First-principles data

According to r²SCAN-L, BaNiF6 (space group R-3m, rhombohedral) ((0001) in-plane biaxial strain of +3%) has a hole effective mass mh* harmonically averaged over directions of 5.587 m_0, a ΔE vs. the undeformed cell of 6.513 meV per atom and an average in-plane stress (tensile positive) of 2.852 GPa.

At the WC level, ordered MgTiIrIn0.5Al0.5 (space group P-4m2, tetragonal) shows a hole effective mass mh* harmonically averaged over directions of 0.686 m_0.

According to r²SCAN+D3(BJ), C6H6INO (space group P21) (at 0.5 GPa) has a hole effective mass mh* harmonically averaged over directions of 1.550 m_0.

According to DFT-r2SCAN, Ba2CuO2F (space group R-3m, rhombohedral) (remark: doubtful) has a hole effective mass mh* harmonically averaged over directions of 5.839 m_0.

At the r²SCAN+D4 level, C2H8N2 (space group P21/c) (remark: doubtful) shows a hole effective mass mh* harmonically averaged over directions of 1.517 m_0.

According to DFT-r2SCAN, ordered Sc0.5Ga0.25Al0.25N (space group P4mm, tetragonal) has a hole effective mass mh* harmonically averaged over directions of 0.389 m_0.

According to DFT-r2SCAN, Sr2CN2H2 (space group P-3m1, trigonal) has a hole effective mass mh* harmonically averaged over directions of 1.337 m_0.

According to DFT-r2SCAN, ordered Cd0.25Hg0.25Zn0.5Te (space group Pm, monoclinic) ((001) in-plane biaxial strain of -2.4%) has a hole effective mass mh* harmonically averaged over directions of 0.206 m_0, a ΔE vs. the undeformed cell of 9.325 meV per atom and an average in-plane stress (tensile positive) of -1.919 GPa.

At the HSE06+D3 level, C5H5N3O (space group P-1) (remark: doubtful) shows a hole effective mass mh* harmonically averaged over directions of 2.063 m_0.

According to DFT-PBEsol, SrYAuS3 (space group Cmcm, orthorhombic) has a hole effective mass mh* harmonically averaged over directions of 0.501 m_0, a polycrystalline shear modulus in the Voigt-Reuss-Hill approximation of 18.69 GPa, a Young's modulus (Voigt–Reuss–Hill average) of 50.85 GPa, an energy relative to the P21/m phase of -6.29 meV per atom and a polycrystalline Poisson's ratio ν (Hill average) of 0.361.

According to rVV10, C24H20ClNO2Se2 (space group P-1, triclinic) (remark: doubtful) has a hole effective mass mh* harmonically averaged over directions of 5.565 m_0.

According to DFT-r2SCAN, tetragonal CsAuBr3 perovskite (space group I4/mmm, tetragonal) (-2.4% biaxial (001) strain at constant perpendicular cell length) has a hole effective mass mh* harmonically averaged over directions of 0.139 m_0, a ΔE vs. the undeformed cell of 6.588 meV per atom and an average in-plane stress (tensile positive) of -1.310 GPa.

According to DFT-r2SCAN, Li2MgSiS4 (space group I-4, tetragonal) (remark: doubtful) has a hole effective mass mh* harmonically averaged over directions of 1.411 m_0.

At the rSCAN level, ordered GaTe0.5Se0.5 (space group P-6m2, hexagonal) shows a hole effective mass mh* harmonically averaged over directions of 0.248 m_0.

According to DFT-r2SCAN, Hg2Zn5Te7 (space group I-4m2) has a hole effective mass mh* harmonically averaged over directions of 0.196 m_0, a polycrystalline shear modulus in the Voigt-Reuss-Hill approximation of 20.84 GPa, a Young's modulus (Voigt–Reuss–Hill average) of 54.43 GPa, an elastic tensor component C11 of 79.65 GPa and an elastic tensor component C12 of 22.23 GPa.

According to DFT-PBEsol, LuGaH4F2 (space group I4/mmm, tetragonal) (remark: doubtful) has a hole effective mass mh* harmonically averaged over directions of 0.463 m_0.

According to DFT (LDA), InAl2As3 (space group Imm2, orthorhombic) (+1% axial strain in the [001] direction) has a hole effective mass mh* harmonically averaged over directions of 0.174 m_0, a ΔE vs. the undeformed cell of 0.507 meV per atom and an axial stress under uniaxial loading (tensile positive) of 0.687 GPa.

According to r²SCAN+rVV10, C34H20F4O2 (space group P-1, triclinic) (at a pressure of 3 GPa) (remark: doubtful) has a hole effective mass mh* harmonically averaged over directions of 1.340 m_0.

According to HSE06+D3, BiNS2F6 (space group Cmmm, orthorhombic) (remark: doubtful) has a hole effective mass mh* harmonically averaged over directions of 1.495 m_0.

At the TASK level, C18H8O4 (space group P21/c, monoclinic) shows a hole effective mass mh* harmonically averaged over directions of 8.063 m_0.

According to SG4, KAgZn2F6 (space group P4/mmm, tetragonal) (remark: doubtful) has a hole effective mass mh* harmonically averaged over directions of 1.228 m_0.

According to HLE17, Ga2STe2 (space group Imm2, orthorhombic) (remark: doubtful) has a hole effective mass mh* harmonically averaged over directions of 0.511 m_0.

At the DFT-r2SCAN level, CaCu3InS4 (space group Ama2, orthorhombic) shows a hole effective mass mh* harmonically averaged over directions of 0.754 m_0 and a median optical excitation energy of 4.916 eV.

At the DFT-PBEsol level, Li4CdN2 (space group C2/m, monoclinic) ((0001) in-plane biaxial strain of -2.4%) shows a hole effective mass mh* harmonically averaged over directions of 1.164 m_0, a median optical excitation energy of 3.504 eV, a ΔE vs. the undeformed cell of 6.567 meV per atom and an average in-plane stress (tensile positive) of -3.793 GPa.